First-principles data

| formula | space group | functional | result |
|---|---|---|---|
| orthorhombic BiPbO$_{2}$Cl | Cmcm | a photodiode's simulation (drift-diffusion, with HSE06's gap and AMSET on r²SCAN's bands) | product of 3 dB bandwidth and QE 0.00 GHz |
| BeZnSi2P4 | I-4 | a photodiode's simulation (drift-diffusion, with HSE06's gap and carriers and r²SCAN's spectrum) | product of 3 dB bandwidth and QE 0.00 GHz; quantum efficiency η at λ = 940 nm 0.00 % |
| chalcopyrite zinc silicon diarsenide | - | a photodiode's simulation (drift-diffusion, with HSE06's gap and carriers and r²SCAN+rVV10's spectrum) | product of 3 dB bandwidth and QE 0.00 GHz; quantum efficiency η at λ = 850 nm 0.00 % |
| monoclinic Cu$_{2}$CeK$_{2}$S$_{4}$ | C2/m | a photodiode's simulation (drift-diffusion, with HSE06's gap and carriers and r²SCAN's spectrum) | product of 3 dB bandwidth and QE 0.00 GHz; quantum efficiency η at λ = 850 nm 0.00 % |
| cubic PaKO$_{3}$ | Pm$\bar{3}$m | a photodiode's simulation (drift-diffusion, with HSE06's gap and AMSET on r²SCAN's bands) | product of 3 dB bandwidth and QE 0.00 GHz; quantum efficiency η at λ = 266 nm 0.00 % |
| NaBO2 | R-3c | a photodiode's simulation (drift-diffusion, with HSE06's gap and AMSET on r²SCAN's bands) | product of 3 dB bandwidth and QE 0.00 GHz; quantum efficiency η at λ = 248 nm 0.00 % |
| BaYAgSe3 | Cmcm | a photodiode's simulation (drift-diffusion, with HSE06's gap and carriers and r²SCAN+rVV10's spectrum) | product of 3 dB bandwidth and QE 0.00 GHz; quantum efficiency η at λ = 850 nm 0.00 % |
| triclinic PdTeCl$_{2}$ | P$\bar{1}$ | a photodiode's simulation (drift-diffusion, with HSE06's gap and carriers and r²SCAN+rVV10's spectrum) | product of 3 dB bandwidth and QE 0.00 GHz |